Calculated properties

WC predicts that L21 VCo₂Si has a magnetic moment per atom of 0.69 μ_B/atom. rSCAN predicts that Cu₂ReCl₆ (R-3) (remark: not the ground state) has a magnetic moment per atom of 0.33 μ_B/atom. r²SCAN predicts that ReFeCaO₆ (Pc) has a magnetic moment per atom of 0.00 μ_B/atom. LAK gives Fe₂KPBr (I4mm) (pressure: 2 GPa) a magnetic moment per atom of 1.23 μ_B/atom. LDA predicts that a freestanding sheet of MnSiS₃ has a magnetic moment per atom of 0.44 μ_B/atom. LDA predicts that ZnAgMn₆N₂ (P4/mmm) (+3% axial strain in the [110] direction) has a magnetic moment per atom of 0.88 μ_B/atom. r²SCAN predicts that RuRe (Pm-3m) has a magnetic moment per atom of 0.53 μ_B/atom. PBE gives Zr9Re4Ni (P63/mmc) a magnetic moment per atom of 0.00 μ_B/atom.